{"formula": "AgHg2AlSe4", "sg": "I-42m", "xc": "r²SCAN", "theoretical bandgap energy [eV]": 0.43}
{"formula": "CaZrN2", "sg": "R-3m", "xc": "HSE06", "theoretical bandgap energy [eV]": 1.42}